Crystal & Space group & Functional & Result \\
\hline
MgGaAlF6 & P312 & DFT-HSE06 & computed bandgap 5.87 eV \\
La2RhIr3Si4 & P-4m2 & DFT-r2SCAN & plasma frequency 3.81 eV; v$_F$,rms 4.28 ×10⁵ m/s; product of electrical resistivity ρ and carrier mean free path λ 15.8 ×10⁻¹⁶ Ω m²; plasma frequency along the direction where it is lowest 2.12 eV; max. plasma freq. 4.42 eV; ρλ along the most favorable axis 12.3 ×10⁻¹⁶ Ω m² \\
AuPt$_2$Y$_3$ & P4/mmm & DFT-r2SCAN & ⟨V$_{Bader}$⟩(Y) 14.8 Å^3; ⟨V$_{Bader}$⟩(Pt) 28.5 Å^3; ⟨V$_{Bader}$⟩(Au) 29.3 Å^3 \\
La3Cu4Zn4 & Immm & DFT-r2SCAN & La 5d PDOS per atom integrated over occupied states 2.7; occupied La 5d band centre relative to E$_F$ -2.20 eV; La 4f PDOS per atom integrated over occupied states 0.2; occupied La 4f band centre relative to E$_F$ -1.53 eV; Cu 3d PDOS per atom integrated over occupied states 9.7; occupied Cu 3d band centre relative to E$_F$ -3.26 eV \\
HfN$_4$Ti$_5$ & C2/m & DFT-r2SCAN & PDOS(E$_F$) of hafnium 5d orbitals per eV per atom of Hf 0.25; PDOS(E$_F$) of titanium 3d orbitals per eV per atom of Ti 0.87; PDOS(E$_F$) of nitrogen 2p orbitals per eV per atom of N 0.076 \\
O$_3$SnZn & R$\bar{3}$c & DFT-r2SCAN & m$_h$* (ab plane) 1.8 m0; c-axis hole effective mass 9.5 m0 \\
BaGa$_4$Ir$_2$Pd & R$\bar{3}$m & DFT-r2SCAN & perceptual lightness L* 78; CIELAB red-green coordinate a* -1; CIELAB b* 7; CIELAB chroma 7 \\
Cs3RuF7 & P4/mbm & r²SCAN shifted to the HSE06 gap & computed absorption onset relative to the band gap 3.60 eV; direct absorption edge (α = 10 μm⁻¹) 6.38 eV; 589 nm absorption coefficient due to k-conserving transitions 0.00 per μm; limiting efficiency of a 0.5-micrometre-thick solar cell based on the direct absorption spectrum 0.3 % \\